DFT results

aqueous [Mg(C2H7O7P2)(H2O)4]⁺, octahedral, singlet, ligand bound by 2 phosphoryl O, protonated at alcohol O and phosphoryl O ×3; ligand, in any protonation state: 1-hydroxyethane-1,1-diphosphonate | ωB97M-V/SMD//B3LYP-D4 with no outer waters | lowest Mg–O_P Wiberg bond index 0.10 | max Mg–O(phosphoryl, ligand) WBI 0.11 | WBI(Mg–OH₂) 0.09